Calculated properties

Calculations on GeGaAsTe [P3m1] with rev-vdW-DF2 yield an elastic stiffness constant C44 of 22.16 GPa and a VRH Poisson's ratio of 0.238.
With SCAN, we obtain for Cs2TlGaCl6 [Fm-3m] a V/N of 31.1 Å^3/atom.